Calculated properties

[r2SCAN] MgSnSiO5 (Amm2), +1.6% uniaxial strain along [001]: longest distance from Si to its first shell of neighbours = 1.932 Å, mean transverse strain = -0.587 %
[PET-MAD-S 1.6 (machine-learned potential)] SnSSe, two-dimensional structure, biaxial strain ε∥ = +0.8%: energy relative to the unstrained cell = 1.472 meV/atom, mean in-plane stress, positive in tension = 0.712 N/m